Simulation summary

| formula | symmetry | theory | result |
|---|---|---|---|
| Ba3Pd3Zn3AlSi2 | Cm | hybrid DFT (HSE06) | enthalpy of formation -0.56 eV per atom |
| KTlO2 | P-3m1, No. 164 | DFT (LDA) | m_e* 0.30 m₀ |